Simulation summary

| compound | case | method | distortion energy of the surface on adsorption [eV] | adsorbate contribution to the deformation energy [eV] | ΔE_int of the deformed adsorbate and slab [eV] | non-local dispersion part of the adsorption energy [eV] | ΔE_ZPE on adsorption [eV] | highest-frequency harmonic mode of the adsorbate [cm-1] |
|---|---|---|---|---|---|---|---|---|
| AlCl3 on the (101) surface of α-cristobalite SiO2 carrying 4.9 Si–CH3 groups per nm² | molecular adsorbate, areal density 0.61 nm⁻² | r2SCAN+rVV10 | 0.84 | 0.69 | -2.35 | -0.40 | 0.04 | 552 |